DFT results

We ran PET-OMat-S (machine-learned potential) on rock-salt lead monotelluride in Fm-3m (+1% biaxial (001) strain at constant perpendicular cell length) and found that its strain energy E_s is 2.202 meV per atom and its ⟨σ_∥⟩ (tension positive) is 0.969 GPa.
We ran rigid-ion Morse (force field) on MnZn5O6 in P3m1 (+3% [11-20] uniaxial strain) and found that its strain energy E_s is 2.907 meV per atom and its uniaxial stress (tension positive) is 2.521 GPa.